Computed values

## orthorhombic NbV$_5$Mo$_6$ (space group Immm, No. 71)
r2SCAN meta-GGA results
ω$_p$: 7.00 eV
RMS Fermi velocity: 6.79 ×10⁵ m/s
interconnect figure of merit ρλ: 7.22 ×10⁻¹⁶ Ω m²
smallest intraband plasma frequency: 6.31 eV
plasma frequency along the direction where it is highest: 7.65 eV
best-axis ρλ: 6.14 ×10⁻¹⁶ Ω m²

## trigonal Y$_3$BiSb$_2$ (space group P$\bar{3}$m1, No. 164)
r²SCAN+rVV10 results
ω$_p$: 2.26 eV
RMS Fermi velocity: 7.19 ×10⁵ m/s
interconnect figure of merit ρλ: 70.8 ×10⁻¹⁶ Ω m²
smallest intraband plasma frequency: 2.23 eV
plasma frequency along the direction where it is highest: 2.27 eV
best-axis ρλ: 69.8 ×10⁻¹⁶ Ω m²

## rhombohedral Hf$_2$MnAl$_3$ (space group R$\bar{3}$m, No. 166)
r2SCAN meta-GGA results
ω$_p$: 2.24 eV
RMS Fermi velocity: 2.15 ×10⁵ m/s
interconnect figure of merit ρλ: 23.6 ×10⁻¹⁶ Ω m²
smallest intraband plasma frequency: 1.89 eV
plasma frequency along the direction where it is highest: 2.80 eV
best-axis ρλ: 16.2 ×10⁻¹⁶ Ω m²

## V6GeSi (space group Pm-3)
r2SCAN meta-GGA results
ω$_p$: 3.35 eV
RMS Fermi velocity: 2.27 ×10⁵ m/s
interconnect figure of merit ρλ: 10.8 ×10⁻¹⁶ Ω m²
current spin polarisation P: -22 %

## monoclinic V$_{10}$Mn (space group C2/m, No. 12)
r2SCAN meta-GGA results
ω$_p$: 3.31 eV
RMS Fermi velocity: 2.10 ×10⁵ m/s
interconnect figure of merit ρλ: 10.6 ×10⁻¹⁶ Ω m²
smallest intraband plasma frequency: 3.08 eV
plasma frequency along the direction where it is highest: 3.46 eV
best-axis ρλ: 9.52 ×10⁻¹⁶ Ω m²

## CaLaIr (space group Pnma)
r2SCAN meta-GGA results
ω$_p$: 1.45 eV
RMS Fermi velocity: 2.57 ×10⁵ m/s
interconnect figure of merit ρλ: 65.4 ×10⁻¹⁶ Ω m²
smallest intraband plasma frequency: 1.28 eV
plasma frequency along the direction where it is highest: 1.68 eV
best-axis ρλ: 51.0 ×10⁻¹⁶ Ω m²

## tetragonal CaNiPdAs$_2$ (space group I$\bar{4}$m2, No. 119)
r2SCAN meta-GGA results
ω$_p$: 4.61 eV
RMS Fermi velocity: 6.00 ×10⁵ m/s
interconnect figure of merit ρλ: 14.1 ×10⁻¹⁶ Ω m²
smallest intraband plasma frequency: 4.17 eV
plasma frequency along the direction where it is highest: 5.37 eV
best-axis ρλ: 11.0 ×10⁻¹⁶ Ω m²

## cubic La$_4$RhGa$_{12}$ (space group Im$\bar{3}$m, No. 229)
r2SCAN meta-GGA results
ω$_p$: 3.72 eV
RMS Fermi velocity: 5.82 ×10⁵ m/s
interconnect figure of merit ρλ: 22.1 ×10⁻¹⁶ Ω m²

## tetragonal Mg$_5$Pd$_4$In$_4$ (space group I4/m, No. 87)
r2SCAN meta-GGA results
ω$_p$: 5.24 eV
RMS Fermi velocity: 8.34 ×10⁵ m/s
interconnect figure of merit ρλ: 16.3 ×10⁻¹⁶ Ω m²
smallest intraband plasma frequency: 4.58 eV
plasma frequency along the direction where it is highest: 6.36 eV
best-axis ρλ: 12.0 ×10⁻¹⁶ Ω m²

## hexagonal Zr$_3$Ti$_3$Ge$_2$Si (space group P$\bar{6}$2m, No. 189)
r2SCAN meta-GGA results
ω$_p$: 2.43 eV
RMS Fermi velocity: 2.68 ×10⁵ m/s
interconnect figure of merit ρλ: 23.9 ×10⁻¹⁶ Ω m²
smallest intraband plasma frequency: 1.83 eV
plasma frequency along the direction where it is highest: 3.32 eV
best-axis ρλ: 12.6 ×10⁻¹⁶ Ω m²

## tetragonal MgZr$_2$ (space group I4/mmm, No. 139)
r2SCAN meta-GGA results
ω$_p$: 3.50 eV
RMS Fermi velocity: 3.72 ×10⁵ m/s
interconnect figure of merit ρλ: 17.1 ×10⁻¹⁶ Ω m²
smallest intraband plasma frequency: 2.87 eV
plasma frequency along the direction where it is highest: 3.78 eV
best-axis ρλ: 14.3 ×10⁻¹⁶ Ω m²

## orthorhombic ZrFe$_6$Al$_6$ (space group Immm, No. 71)
r2SCAN meta-GGA results
ω$_p$: 3.01 eV
RMS Fermi velocity: 3.28 ×10⁵ m/s
interconnect figure of merit ρλ: 19.9 ×10⁻¹⁶ Ω m²
smallest intraband plasma frequency: 2.27 eV
plasma frequency along the direction where it is highest: 4.04 eV
best-axis ρλ: 11.9 ×10⁻¹⁶ Ω m²